HSE06 gives orthorhombic Ta$_3$GaC [Cmcm] a calculated band gap of 0.00 eV.
r2SCAN predicts that Hf6PtAl2 [P-62m] (at 8 GPa) has a lowest zone-centre optic mode frequency (negative when imaginary) of 88.91 cm⁻¹.